[DFT-HSE06] (110) CuGaTeSe surface in #24, outermost layer CuGaTe₂, subsurface CuGaSe₂, from the bulk band edges: VBM depth below vacuum = 5.3 eV
[DFT-r2SCAN] (102̄) CuGeO₃ surface in #14, outermost layer O, subsurface CuGeO, from the bulk band edges: VBM depth below vacuum = 6.7 eV
[DFT-HSE06] (0001) LiNbO₂ surface in #194, outermost layer half a layer of Li, subsurface O, from the bulk band edges (remark: The ionisation energy lies outside the usual range, so it may be wrong): VBM depth below vacuum = 1.4 eV
[DFT-r2SCAN] CdIn2S4 in Fd-3m, (110) surface, ending in half a plane of S over half a plane of In, half a plane of S and CdInS2, from the bulk band edges: VBM depth below vacuum = 6.9 eV